Computed values

Calculations on diffusion of the interstitial H along the Σ5 (310)[001] symmetric tilt grain boundary in fluorite NiSi2 with RPBE (remark: not checked against measurements) yield a defect segregation energy, E_seg, from the NiSi2 bulk to the boundary (negative for attraction) of -1.08 eV.